First-principles data

r2SCAN on r2SCAN+rVV10 geometries gives a surface Mo atom (bonded to 10 Mo, and to Si and I of the adsorbate; 0.1 Å above the adsorbate-free surface's top heavy atom; one of 3 alike) beside reacted SiI4 (split into Si (on Mo) and 4 × I (on Mo)) on bare Mo(110) (coverage 0.89 per nm²) (remark: other products may be lower) a Bader charge of Mo (ground state) of 0.06 e, a Bader charge of Mo (with the core hole, counting its charge) of -0.41 e and a range of the initial-state Mo 3d5/2 shifts over the like atoms (highest less lowest) of 0.19 eV.